Calculated properties

compound & space group & method & theoretical band gap [eV] \\
\hline
Ta$_{7}$Nb$_{2}$ & P-3m1, No. 164 & r2SCAN meta-GGA & 0.00 \\
CoAuSe$_{2}$ & P6$_{3}$/mmc, No. 194 & HSE06 hybrid DFT & 0.55 \\
CaY$_{2}$Au$_{3}$In$_{3}$ & Amm2, No. 38 & r2SCAN meta-GGA & 0.00 \\
TiP2S6 & Fdd2 & GW (G₀W₀@r2SCAN) & 2.62 \\